First-principles data

We ran r²SCAN on HSE06 geometries on an In-for-Hf substitution complexed with a C-for-O substitution in monoclinic HfO₂ (P2₁/c, monoclinic) (charge 0, spin 1/2, on the O site with 3 Hf at a mean 2.08 Å, about C1 symmetry, nucleus: O with 2 Hf at 1.98 to 2.05 Å and 1 In at 2.16 Å, 2.78 Å from the atom with the most spin) (remark: in a test radical the isotropic part was over 25% off the all-electron value) and found that its Fermi contact hyperfine coupling a_iso of ¹⁷O is -13.4 MHz and its anisotropic ¹⁷O hyperfine coupling constant b (A∥ = a + 2b) is -2.93 MHz.